First-principles data

With r²SCAN, we obtain for Y2Mg3Ni2 (Cmmm) an absorption of a small sphere in water (400 to 700 nm) of 19 μm²/μm³ and an absorption of a small sphere in water (700 to 1350 nm) of 4.1 μm²/μm³.
With r²SCAN+U, we obtain for TiSnNbO6 (P-31c) an absorption of a small sphere in water (400 to 700 nm) of 4.8 μm²/μm³ and an absorption of a small sphere in water (700 to 1350 nm) of 20 μm²/μm³.
With r²SCAN, we obtain for La3Ni2Cu4 (C2/m) an absorption of a small sphere in water (400 to 700 nm) of 17 μm²/μm³ and an absorption of a small sphere in water (700 to 1350 nm) of 5.4 μm²/μm³.
Calculations on BaYbCdSb2 (Cmc21) with r²SCAN+rVV10 yield an absorption of a small sphere in water (400 to 700 nm) of 7.4 μm²/μm³ and an absorption of a small sphere in water (700 to 1350 nm) of 2.3 μm²/μm³.
Calculations on Sr2Pd3AuSb4 (P-4m2) with r²SCAN yield an absorption of a small sphere in water (400 to 700 nm) of 26 μm²/μm³ and an absorption of a small sphere in water (700 to 1350 nm) of 6.9 μm²/μm³.
With r²SCAN, we obtain for Zr2Ti5Co2Rh (P4/mbm) an absorption of a small sphere in water (400 to 700 nm) of 12 μm²/μm³ and an absorption of a small sphere in water (700 to 1350 nm) of 4.1 μm²/μm³.
With r²SCAN, we obtain for HfGa3 (Pm-3m) an absorption of a small sphere in water (400 to 700 nm) of 14 μm²/μm³ and an absorption of a small sphere in water (700 to 1350 nm) of 2.7 μm²/μm³.
Calculations on Ti3BTe (P21/m) with r²SCAN yield an absorption of a small sphere in water (400 to 700 nm) of 14 μm²/μm³ and an absorption of a small sphere in water (700 to 1350 nm) of 5.4 μm²/μm³.
With r²SCAN, we obtain for NiPdGe (P-62m) an absorption of a small sphere in water (400 to 700 nm) of 16 μm²/μm³ and an absorption of a small sphere in water (700 to 1350 nm) of 4.6 μm²/μm³.
Calculations on Pd5Cu6Zn (Immm) with r²SCAN yield an absorption of a small sphere in water (400 to 700 nm) of 19 μm²/μm³ and an absorption of a small sphere in water (700 to 1350 nm) of 5.1 μm²/μm³.
With r²SCAN+rVV10, we obtain for LiAgBr3 (Cc) an absorption of a small sphere in water (400 to 700 nm) of 20 μm²/μm³ and an absorption of a small sphere in water (700 to 1350 nm) of 17 μm²/μm³.
Calculations on Mg4PdCu2 (R-3m) with r²SCAN yield an absorption of a small sphere in water (400 to 700 nm) of 22 μm²/μm³ and an absorption of a small sphere in water (700 to 1350 nm) of 2.8 μm²/μm³.